DFT results

Within r2SCAN, non-crystalline TaC (nspin = 1, connectivity from covalent radii with 0.45 Å tolerance on their sum) (remark: a learned potential made the glass) is found to have a mean number of C neighbours of C of 0.33, a mean number of Ta neighbours of C of 5.36, a mean number of C neighbours of Ta of 5.36 and a mean number of Ta neighbours of Ta of 10.55.